When YAlS$_{3}$ (No. 62) is calculated with r²SCAN+rVV10, the shear modulus is 45 GPa and the Young's modulus is 117 GPa.
When KTl$_{6}$In$_{7}$S$_{14}$ (No. 148) (temperature: 600, bands: hse06, carriers: electrons, doping: 19) is calculated with r²SCAN's bands fitted to HSE06's (with spin-orbit coupling), the band gap of the bands used, in HSE06 with spin-orbit coupling is 1.43 eV.